{"compound": "monoclinic As3 Ge1 In1 Zn1", "space_group": "Cm", "method": "r2SCAN+rVV10", "phonon free energy at 50 K [meV/atom]": 30, "phonon free energy at 100 K [meV/atom]": 25, "phonon free energy at 200 K [meV/atom]": 5, "phonon free energy at 298 K [meV/atom]": -27, "phonon free energy at 600 K [meV/atom]": -166, "phonon free energy at 1000 K [meV/atom]": -411}
{"compound": "triclinic Ba3 O11 Te4", "space_group": "P-1", "method": "r2SCAN", "phonon free energy at 50 K [meV/atom]": 53, "phonon free energy at 100 K [meV/atom]": 49, "phonon free energy at 200 K [meV/atom]": 33, "phonon free energy at 298 K [meV/atom]": 8, "phonon free energy at 600 K [meV/atom]": -107, "phonon free energy at 1000 K [meV/atom]": -317}
{"compound": "spinel CdCr2S4", "space_group": "Fd-3m", "method": "r2SCAN", "phonon free energy at 50 K [meV/atom]": 44, "phonon free energy at 100 K [meV/atom]": 42, "phonon free energy at 200 K [meV/atom]": 29, "phonon free energy at 298 K [meV/atom]": 7, "phonon free energy at 600 K [meV/atom]": -103, "phonon free energy at 1000 K [meV/atom]": -306}
{"compound": "monoclinic cesium dihydrogen phosphite", "space_group": "P21/c", "method": "r2SCAN", "phonon free energy at 50 K [meV/atom]": 132, "phonon free energy at 100 K [meV/atom]": 128, "phonon free energy at 200 K [meV/atom]": 114, "phonon free energy at 298 K [meV/atom]": 94, "phonon free energy at 600 K [meV/atom]": 4, "phonon free energy at 1000 K [meV/atom]": -160}
{"compound": "trigonal As1 Mg1 Mn1 O6", "space_group": "P-31c", "method": "r2SCAN+U", "phonon free energy at 50 K [meV/atom]": 76, "phonon free energy at 100 K [meV/atom]": 75, "phonon free energy at 200 K [meV/atom]": 69, "phonon free energy at 298 K [meV/atom]": 57, "phonon free energy at 600 K [meV/atom]": -15, "phonon free energy at 1000 K [meV/atom]": -165}
{"compound": "tetragonal Cl2 F4 Na1 Sb1", "space_group": "P42/m", "method": "r2SCAN", "phonon free energy at 50 K [meV/atom]": 44, "phonon free energy at 100 K [meV/atom]": 39, "phonon free energy at 200 K [meV/atom]": 20, "phonon free energy at 298 K [meV/atom]": -8, "phonon free energy at 600 K [meV/atom]": -135, "phonon free energy at 1000 K [meV/atom]": -361}
{"compound": "tetragonal copper aluminium ditelluride", "space_group": "I-42d", "method": "r2SCAN+rVV10", "phonon free energy at 50 K [meV/atom]": 29, "phonon free energy at 100 K [meV/atom]": 24, "phonon free energy at 200 K [meV/atom]": 1, "phonon free energy at 298 K [meV/atom]": -32, "phonon free energy at 600 K [meV/atom]": -177, "phonon free energy at 1000 K [meV/atom]": -429}
{"compound": "orthorhombic Cs3AuSi4 (cesium gold silicide)", "space_group": "Pmmn", "method": "r2SCAN", "phonon free energy at 50 K [meV/atom]": 27, "phonon free energy at 100 K [meV/atom]": 18, "phonon free energy at 200 K [meV/atom]": -11, "phonon free energy at 298 K [meV/atom]": -50, "phonon free energy at 600 K [meV/atom]": -214, "phonon free energy at 1000 K [meV/atom]": -490}